Q: What does DFT (r2SCAN) give for a (1 1 3̄)-oriented surface of hafnium zirconium oxide (Hf₇ZrO₁₆) [P1̄]?
A: The surface energy is 1.24 J/m2.

Task: estimate the r²SCAN+rVV10 result for a (1 3 0)-oriented surface of barium magnesium phosphide (Ba₂MgP₂) [Cmc2₁].
Answer: surface energy 0.71 J/m2

Task: estimate the r²SCAN+rVV10 result for a (1 0 0)-oriented surface of Bi₃Se₂S₂ [C2/m].
Answer: surface energy 0.26 J/m2

Task: estimate the DFT (r2SCAN) result for a (0 0 1)-oriented surface of Th₂N₂Te [I4/mmm] (remark: may be polar).
Answer: surface energy 1.57 J/m2

Q: What does DFT (r2SCAN) give for a (1 3 1)-oriented surface of SrLaAu₃ intermetallic [Cmcm]?
A: The surface energy is 0.69 J/m2.

Task: estimate the DFT (r2SCAN) result for a (1 1 2)-oriented surface of Mn₃Fe intermetallic [Immm].
Answer: surface energy 1.99 J/m2

Q: What does DFT (r2SCAN) give for a (1 1 4)-oriented surface of TiCr₂Ni₉ intermetallic [I4/mmm]?
A: The surface energy is 2.47 J/m2.

Task: estimate the DFT (r2SCAN) result for a (1 0 2)-oriented surface of monocalcium aluminate (CaAl₂O₄) [P2₁/m].
Answer: surface energy 1.31 J/m2

Q: What does DFT (r2SCAN) give for a (1 0 0)-oriented surface of cubic cadmium sulphide [F4̄3m]?
A: The surface energy is 0.62 J/m2.

Task: estimate the DFT (r2SCAN) result for a (1 2 1)-oriented surface of lithium beryllium chloride (Li₂BeCl₄) [Pnma].
Answer: surface energy 0.21 J/m2

Task: estimate the DFT (r2SCAN) result for a (1 1 2)-oriented surface of cerium chromium nitride (CeCrN₂) [Pnma].
Answer: surface energy 1.51 J/m2

Q: What does r²SCAN+rVV10 give for a (1 0 1)-oriented surface of Ga₂SbP [I4̄2d]?
A: The surface energy is 1.02 J/m2.

Q: What does r²SCAN+D4 give for the (010) surface of C3N3Cl3 [C2/c]?
A: The surface energy is 0.15 J/m2.

Task: estimate the DFT (r2SCAN) result for a (1 1 1)-oriented surface of pyrochlore lanthanum dititanate [Fd3̄m] (remark: may be polar).
Answer: surface energy 1.14 J/m2

Task: estimate the DFT (r2SCAN) result for the (112) surface of FePd6Au [P4/mmm].
Answer: surface energy 1.48 J/m2

Task: estimate the DFT (r2SCAN) result for a (1 3 3)-oriented surface of praseodymium osmium silicide (Pr₃OsSi) [Fmmm].
Answer: surface energy 0.91 J/m2

Task: estimate the DFT (r2SCAN) result for a (1 0 7)-oriented surface of Fe₅Ni₂ intermetallic [I4/mmm].
Answer: surface energy 2.40 J/m2

Task: estimate the DFT (r2SCAN) result for a (3 0 1)-oriented surface of MoPd₈ intermetallic [I4/mmm].
Answer: surface energy 1.69 J/m2

Task: estimate the r²SCAN+rVV10 result for a (3 1 0)-oriented surface of cadmium zinc selenide (Cd₂ZnSe₃) [Cmc2₁].
Answer: surface energy 0.45 J/m2

Task: estimate the DFT (r2SCAN) result for a (1 2 1)-oriented surface of orthorhombic lanthanum scandate.
Answer: surface energy 1.25 J/m2

Task: estimate the r²SCAN+rVV10 result for a (2 0 1)-oriented surface of pyrophosphoryl fluoride (P₂O₃F₄) [Cmcm].
Answer: surface energy 0.12 J/m2

Task: estimate the r²SCAN+U result for a (1 0 2)-oriented surface of thallium barium chromium fluoride (TlBa₂Cr₂F₁₁) [I4/mmm].
Answer: surface energy 0.41 J/m2

Q: What does DFT (r2SCAN) give for a (2 1 2)-oriented surface of MnBe₃ intermetallic [P4/mmm]?
A: The surface energy is 2.70 J/m2.

Q: What does DFT (r2SCAN) give for a (1 3 1)-oriented surface of titanium iridium oxide (Ti₃IrO) [Cmcm]?
A: The surface energy is 2.06 J/m2.

Q: What does r²SCAN+rVV10 give for the (210) surface of Cd2Sn2As3P [C2]?
A: The surface energy is 0.75 J/m2.

Task: estimate the DFT (r2SCAN) result for a (3 3 1)-oriented surface of Ti₆Pd₇Al₁₆ intermetallic [Fm3̄m].
Answer: surface energy 1.72 J/m2

Task: estimate the DFT (r2SCAN) result for the (112) surface of LaCo2GeN [Cmcm].
Answer: surface energy 1.11 J/m2

Q: What does DFT (r2SCAN) give for a (1 1 3)-oriented surface of GdCoGa₅ intermetallic [P4/mmm]?
A: The surface energy is 1.26 J/m2.

Task: estimate the DFT (r2SCAN) result for a (1 3 0)-oriented surface of nickel rhodium phosphide (Ni₂RhP) [Cmcm] (non-spin-polarized).
Answer: surface energy 1.85 J/m2

Q: What does DFT (r2SCAN) give for a (1 1 0)-oriented surface of chalcopyrite lithium indium telluride [I4̄2d]?
A: The surface energy is 0.34 J/m2.

Task: estimate the DFT (r2SCAN) result for a (0 0 1)-oriented surface of NdNb₂O₆F [Imma].
Answer: surface energy 0.88 J/m2

Task: estimate the DFT (r2SCAN) result for a (1 0 0)-oriented surface of Sc₆MgNi₂ intermetallic [Immm] (non-spin-polarized).
Answer: surface energy 1.23 J/m2